- OH-terminated α-cristobalite SiO2(101) with 4.9 single Si-OH groups per nm², band of the Si-O stretch of OH bonded to Si (the lower in wavenumber of 2 such; one mode per cell) at the reacting site after the step Zn-O-H* + Hf(NMe2)4 → Zn-O-Hf(NMe2)3* + HNMe2 (earlier: ZnMe2 binds at O-H and loses Me as CH4, then H2O replaces the grafted group's Me with OH, releasing CH4), 1.6 nm² supercell: DFT (PBEsol) (remark: such values missed their lab check in r2SCAN+rVV10; the product may have lower forms) harmonic frequency 897 cm⁻¹